* orthorhombic B2FeNi in No. 31, (001)-plane biaxial strain: -1.2%: PBE ΔE vs. the undeformed cell 3.411 meV/atom, average in-plane stress (tensile positive) -5.850 GPa
* rhombohedral AlIn3O6 in No. 146, uniaxial strain ∥ [0001]: -1.6%: PBE ΔE vs. the undeformed cell 1.886 meV/atom, axial stress under uniaxial loading (tensile positive) -2.989 GPa
* hexagonal Pb2W in No. 180, (0001)-plane biaxial strain: -1%: EAM (force field) ΔE vs. the undeformed cell 3.096 meV/atom, average in-plane stress (tensile positive) -1.948 GPa
* monoclinic Ge3Sn2Te5 in No. 12, (001)-plane biaxial strain: +1.5%: PBEsol ΔE vs. the undeformed cell 3.919 meV/atom, average in-plane stress (tensile positive) 1.546 GPa
* orthorhombic hafnium titanate in No. 18, +1.5% [100]/[010] shear strain: PBEsol ΔE vs. the undeformed cell 0.894 meV/atom, tangential stress 1.718 GPa
* tetragonal Al2GaN4Sc in No. 99, uniaxial strain ∥ [100]: -1%: PBEsol ΔE vs. the undeformed cell 1.295 meV/atom, axial stress under uniaxial loading (tensile positive) -4.402 GPa
* Ca4PBiO in I4mm, +0.5% biaxial strain in the (100) plane: optB88-vdW ΔE vs. the undeformed cell 0.420 meV/atom, average in-plane stress (tensile positive) 0.548 GPa
* tetragonal calcium titanium trioxide, (001)-plane biaxial strain: -2.4%: rigid-ion Morse (force field) ΔE vs. the undeformed cell 12.20 meV/atom, average in-plane stress (tensile positive) -7.494 GPa
* orthorhombic MoNi2W in No. 25, (100)-plane biaxial strain: +0.8%: PET-OMat-S (machine-learned potential) ΔE vs. the undeformed cell 1.962 meV/atom, average in-plane stress (tensile positive) 3.046 GPa
* 8H-zinc monosulfide in No. 186, (0001)-plane biaxial strain: +2.4%: PET-OMat-S (machine-learned potential) ΔE vs. the undeformed cell 10.34 meV/atom, average in-plane stress (tensile positive) 3.285 GPa
* trigonal Cd2SSe in No. 156, uniaxial strain ∥ [0001]: +1%: MACE-MPA-0+D3(BJ) (machine-learned potential) ΔE vs. the undeformed cell 0.518 meV/atom, axial stress under uniaxial loading (tensile positive) 0.619 GPa
* monoclinic CoIrSi2 in No. 4, (001)-plane biaxial strain: +1%: PBEsol ΔE vs. the undeformed cell 2.281 meV/atom, average in-plane stress (tensile positive) 3.113 GPa
* GeSb2Se4, isolated sheet, biaxially strained in plane by +1%: LDA ΔE vs. the undeformed cell 1.592 meV/atom, mean in-plane 2D stress (positive = tensile) 1.191 N/m
* tetradymite-type Sb2SeTe2 in R-3m, +0.75% biaxial strain in the (0001) plane: MACE-MPA-0+D3(BJ) (machine-learned potential) ΔE vs. the undeformed cell 0.551 meV/atom, average in-plane stress (tensile positive) 0.391 GPa
* MoAl3 in I4/mmm, +0.8% uniaxial strain along [110]: EAM (force field) (remark: doubtful: it relaxed to a cell whose proportions differ from the given one's by over 8%) ΔE vs. the undeformed cell 0.186 meV/atom, axial stress under uniaxial loading (tensile positive) 0.421 GPa
* tetragonal AlN3Sc2 in No. 139, (110)-plane biaxial strain: -1.2%: LDA ΔE vs. the undeformed cell 5.086 meV/atom, average in-plane stress (tensile positive) -6.601 GPa
* orthorhombic O4RuTi in No. 65, (100)-plane biaxial strain: +3%: PET-OMat-S (machine-learned potential) ΔE vs. the undeformed cell 32.10 meV/atom, average in-plane stress (tensile positive) 14.76 GPa
* rhombohedral As3Sn4 in No. 166, uniaxial strain ∥ [1-100]: +2.4%: optB88-vdW ΔE vs. the undeformed cell 3.547 meV/atom, axial stress under uniaxial loading (tensile positive) 1.591 GPa
* tetragonal FeNbO6Pb2 in No. 123, +1.6% biaxial strain parallel to (001), zero out-of-plane strain: MACE-MPA-0 (machine-learned potential) ΔE vs. the undeformed cell 7.893 meV/atom, average in-plane stress (tensile positive) 5.670 GPa
* rhombohedral BrClK2 in No. 166, (0001)-plane biaxial strain: +0.5%: r2SCAN ΔE vs. the undeformed cell 0.069 meV/atom, average in-plane stress (tensile positive) 0.120 GPa
* BaSrBi6 in P4/mmm, -3% uniaxial strain along [100]: PBE (remark: doubtful) ΔE vs. the undeformed cell 1.127 meV/atom
* Cu3AsS4 in Pmn21, +1.5% biaxial strain in the (001) plane, other dimensions held: PET-OMat-S (machine-learned potential) ΔE vs. the undeformed cell 4.589 meV/atom, average in-plane stress (tensile positive) 2.544 GPa
* orthorhombic diruthenium trisilicide, +5.4% [001]/[100] shear strain: SevenNet-0+D3(BJ) (machine-learned potential) ΔE vs. the undeformed cell 7.673 meV/atom, tangential stress 3.323 GPa
* rhombohedral AlGa2InSb4 in No. 160, +3% biaxial strain parallel to (0001), zero out-of-plane strain: PET-MAD-S 1.6 (machine-learned potential) ΔE vs. the undeformed cell 18.67 meV/atom, average in-plane stress (tensile positive) 3.076 GPa